Computed values

compound & symmetry & case & functional & remark & result \\
\hline
LaBa$_{2}$SbO$_{6}$ & C2/m & - & PBE+D3(BJ) & - & mean atomic volume 16 A^3/atom \\
TiSi(100) surface & Cmmm & thickness t = 10.9 Å & GGA-PBE & - & WF 3.9 eV \\
ordered Si$_{0.5}$Ge$_{2.5}$N$_{4}$ & Cc & O substituting for N (ON) (site 6 of 8), site fraction 1/16 & PBE+D3(BJ) & doubtful: it includes the strain energy of another functional's geometry & substitution energy E$_{sub}$ -0.2 eV \\
TaWMoN3 & Pmn21 & neutral Ta vacancy, 24-atom cell & WC & - & density of states within about 0.4 eV of the Fermi energy 0.339 states/eV per atom \\
SnHfO$_{4}$(110) surface & I4$_{1}$md & thickness t = 9.6 Å & LAK & doubtful: it includes the strain energy of another functional's geometry & surface energy σ 1.6 J m⁻² \\
GaInS$_{3}$(10-10) surface & R32 & thickness t = 7.3 Å & GGA-PBEsol & - & ⟨d$_{NN}$⟩ 2.350 Å; film thickness (nucleus to nucleus) 7.857 Å; separation of the closest pair of atoms 2.227 Å \\
Pb$_{3}$STe$_{2}$(100) surface & I4/mmm & thickness t = 8.9 Å & GGA-PBE & - & IP 4.7 eV \\
ZnCdMgTe$_{3}$(10-10) surface & P6$_{3}$mc & thickness t = 11.6 Å & revPBE & doubtful: it includes the strain energy of another functional's geometry & surface energy σ 0.2 J m⁻² \\